First-principles data

DFT (LDA) predicts that the (100) surface of Ni5Cu6 (C2/m) (12.2 Å film) (remark: doubtful: it includes the strain energy of another functional's geometry) has a surface energy of 2.84 J/m².
HSE12s gives the (10-10) surface of Ba2PdSn6 (P-3m1) (17.8 Å film) (remark: doubtful: it includes the strain energy of another functional's geometry) a surface energy of 0.35 J/m².
mBEEF predicts that a (100)-oriented GaRuMg surface (Amm2, No. 38) (6.3 Å film) (remark: doubtful: it includes the strain energy of another functional's geometry) has a surface energy of 1.44 J/m².
DFT (r2SCAN) predicts that the (110) surface of Y4RuPt3 (P4/mmm) (4.8 Å film) has a surface energy of 1.17 J/m².